According to DFT-HSE06, Co-doped wurtzite ZnO with Co on 25% of cation sites (0 GPa, Zn<sub>36</sub>Co<sub>12</sub>O<sub>48</sub> quasirandom supercell, single configuration) (remark: not checked against measurements; an electronic state is unsure) has a piezoelectrically stiffened longitudinal sound velocity along the c axis of 6.44 km s⁻¹.